DFT results

Compound  Space group  System  Theory  Result  experimental value
MoPt  P-6m2  at 8 GPa  GGA-PBEsol  electronic DOS in a window of about ±0.2 eV centered on the Fermi energy 0.729 states/eV per atom; mean Fermi speed 5.868 10⁵ m/s  -
tetragonal RbCu4S3  P4/mmm  -  GGA-PBEsol  formation enthalpy -0.45 eV atom⁻¹  -
orthorhombic Ag3Cu3Sn2  Pmm2  (001) biaxial strain, ε = -0.5%  GGA-PBEsol  longest Cu bond length in the first coordination shell 3.044 Å; strain along the (001) plane normal 0.708 %  -
Mo  Im-3m  -  GGA-PBEsol  electronic DOS in a window of about ±0.2 eV centered on the Fermi energy 0.618 states/eV per atom; mean Fermi speed 7.984 10⁵ m/s; elastic stiffness coefficient c11 496.3 GPa  C11 463.7 GPa (single crystal, 273 K)